DFT results

crystal, system, theory, remark, "lowest non-acoustic phonon frequency at the gamma point (39-atom cell, LO-TO splitting omitted) [cm-1]", maximum zone-center optical frequency ω_max for the 39-atom cell excluding LO-TO splitting [cm-1]
perovskite CaTiO3 with 1 W for Ti and 1 Ca vacancy in 8 formula units, "lowest arrangement found, stress-free, space group P1", DFT-PBEsol, not checked against measurements, 80, 869